DFT (r2SCAN) predicts that a neutral vacant sulfur site in HgZnSiS4 (I-4) has a vacancy-induced change in total magnetic moment of 0.00 μ_B.

r2SCAN+rVV10 predicts that the (010) surface of Cs2CdTe2 (Ibam) has an electron affinity at the semilocal level of 1.17 eV and an ionization potential (semilocal DFT) of 3.76 eV.

DFT (r2SCAN) predicts that a neutral vacant oxygen site in LaZnSbO (P4/nmm) has a vacancy-induced change in total magnetic moment of 0.13 μ_B.

DFT (r2SCAN) gives Fe3HfO8 (Immm) a net magnetic moment μ of 0.00 Bohr magnetons per atom.

hybrid DFT (HSE06) predicts that Ca6MnO8 (Fm-3m) has a theoretical Eg of 3.83 eV.

DFT (r2SCAN) gives CaBe2N2 (P-3m1) an incompressibility of 166 GPa.

hybrid DFT (HSE06) gives hexagonal perovskite Ba3MgSb2O9 a minimum vertical separation between the two lowest conduction bands near the CBM (HSE06, up to 5 eV) of 0.75 eV.

r2SCAN+U predicts that Ti2VO4 (C2/c) has an incompressibility of 173 GPa.

hybrid DFT (HSE06) predicts that 2H-tungsten diselenide has a theoretical Eg of 1.53 eV. Experiment gives it a band gap of 1.2 eV (n-type).

r2SCAN+rVV10 gives CsSb2S4(10-1) (P-1) a surface energy γ of 0.23 J/m2.

r2SCAN+rVV10 gives the (101) surface of PdTe (P42/m) a surface energy γ of 0.66 J/m2.

r2SCAN+rVV10 gives the (10-11) surface of skutterudite Sn3Ir2Se3 (R-3) a surface energy γ of 1.15 J/m2.

DFT (r2SCAN) predicts that BaMg2Sb2 (P-3m1) has a formation energy from the elements of -0.97 eV/atom.

r2SCAN+rVV10 predicts that ScTiO (P4/nmm) has a maximum on-site magnetic moment of 0.58 μ_B, a net magnetization of 0.00 T, a modulus of the electron spin polarization P(EF) of 0.00 % and a lowest energy among non-FM spin configurations, referenced to FM of -32 meV per magnetic atom.

DFT (r2SCAN) predicts that Ga8SiO14(100) (Pmc2_1) (atoms: as cut) has an ionization potential (semilocal DFT) of 6.43 eV and an electron affinity at the semilocal level of 3.52 eV.

hybrid DFT (HSE06) gives La8Sc7SbO24 (P-1) a net magnetic moment μ of 0.00 Bohr magnetons per atom.